First-principles data

formula	space group	case	functional	remark	result
NbW4CrN6 (niobium tungsten chromium nitride)	P-6m2, #187	ferromagnetic order	r2SCAN	-	cell length a 2.882 Å; c-axis length 17.05 Å; density ρ 13.05 g cm⁻³; mean nearest-neighbor separation 2.161 Å
MgHg3Se3Te	Amm2	-	revTPSS	-	formation energy -0.4 eV atom⁻¹
Al2GeSe	I-42d	at 4 GPa	evGW0@r2SCAN	-	computed band gap 1.9 eV
HfSi6CGe6	Cm, #8	-	HSE06	doubtful: it includes the strain energy of another functional's geometry	formation energy 0.2 eV atom⁻¹
Ag6CdIn intermetallic	P4/mmm, #123	-	WC	-	density of states within about 0.2 eV of the Fermi energy 0.288 states/eV per atom
PuB2C	R-3m, #166	-	PET-OMat-S (machine-learned potential)	-	volume 11 Å³/atom
Ag3VSe4	Imm2	-	r2SCAN	-	density of states within about 0.4 eV of the Fermi energy 0.243 states/eV per atom; spin polarization near EF 8.35 %; maximum local spin moment 0.745 μB
AuBiTe (gold bismuth telluride)	C2/c, #15	+2.4% (001) biaxial strain, out-of-plane dimension fixed	HSE06	-	computed direct gap Eg,dir 0.817 eV; strain energy 6.327 meV/atom; average in-plane stress (tensile positive) 1.329 GPa